Computed values

At the r2SCAN+rVV10 level, the ligand transfer F* + SiHCl(CH3)2 → H* + SiFCl(CH3)2, which hands H to a top Hf atom (originally bonded to 6 F) on amorphous form of HfF4 (A = 1.39 nm² per surface cell) (remark: one site of one small amorphous model) shows a hydrogen-hafnium distance in the transition-state geometry, for the bond that forms of 1.93 Å, a silicon-fluorine distance in the transition-state geometry, for the bond that forms of 1.92 Å, a Si-H separation at the saddle point (bond broken in the reaction) of 1.69 Å, a F-Hf separation at the saddle point (bond broken in the reaction) of 2.05 Å and a lower bound for the TS imaginary mode (magnitude) of 90 cm-1.